First-principles data

With r²SCAN, we obtain for Ac1 B1 N2 (space group No. 36) (remark: without LO-TO splitting) a highest Γ-point phonon frequency of 1209 1/cm. Calculations on Ge1 Lu1 Ni1 Si2 (space group No. 65) with r²SCAN yield a calculated density of 7.45 g cm⁻³, a ΔE vs. competing phases of 28 meV per atom, a cohesive energy (E_coh) of 5.06 eV/atom and a DOS at the Fermi level of 0.22 per eV per atom. Calculations on Hg3 O4 S3 (space group No. 8) with rev-vdW-DF2 yield a calculated density of 6.67 g cm⁻³ and a ΔE vs. competing phases of 11 meV per atom. With r²SCAN, we obtain for In4 Na1 Pt4 (space group No. 166) an energy width of the hyperbolic regime of 0.00 eV, a CIE 1976 a,b chroma of 15, a L* colour parameter of 83, a red–green coordinate a* of 2, a b* of 15 and a smallest eigenvalue of the plasma frequency tensor of 4.97 eV. With r²SCAN, we obtain for C1 N2 O2 Yb2 (space group No. 164) (remark: the magnetic order is undecided) a largest atom-resolved magnetic moment of 0.93 μB, a magnetic polarization J of 0.25 T and an energy gain of the FM state over the most stable alternative spin configuration of 0.0 meV per magnetic atom. With r2SCAN+rVV10, harmonic, we obtain for Ge1 Ir2 S1 Se2 (space group No. 7) a 1D u_rms(Ge) at 298 K (r2SCAN+rVV10) of 0.058 Å. Calculations on Sc1 Tc4 Zr1 (space group No. 216) with r²SCAN yield a total magnetic moment per atom of 0.0 μ_B/atom. With r²SCAN, we obtain for K3VO4 (potassium orthovanadate) (space group No. 198) (remark: without LO-TO splitting) a highest Γ-point phonon frequency of 876 1/cm. With r2SCAN+rVV10, we obtain for Pd3Bi2S2 (space group C2/m) a total magnetic moment per atom of 0.0 μ_B/atom. Calculations on RbCuO (space group Cmcm) with HSE yield a calculated E_gap of 2.3 eV. Calculations on K1 Se2 Zr1 (space group No. 194) with r²SCAN yield a calculated density of 4.69 g cm⁻³, a ΔE vs. competing phases of 14 meV per atom, a cohesive energy (E_coh) of 4.47 eV/atom and a DOS at the Fermi level of 0.47 per eV per atom. Calculations on F6 Sn1 Tl2 (space group No. 164) with r2SCAN+rVV10 yield a V/N of 16 Å³/atom. Calculations on Ag4 In1 Li3 (space group No. 229) with r²SCAN yield a V/N of 17 Å³/atom. Calculations on Sb3 Sn2 Te2 (space group No. 166) with r²SCAN yield a mean absorption cross section per unit volume of a small sphere in water at wavelengths from 700 to 1350 nm of 2.6 μm² per μm³ and a mean absorption cross section per unit volume of a small sphere in water at wavelengths from 400 to 700 nm of 9.4 μm² per μm³. Calculations on TbVO4 (terbium vanadate) (space group No. 141) with r²SCAN yield a calculated density of 5.65 g cm⁻³ and a ΔE vs. competing phases of -210 meV per atom. Calculations on As2 Cd1 Mg2 (space group No. 156) with r2SCAN+rVV10 yield a formation energy of -0.6 eV/atom.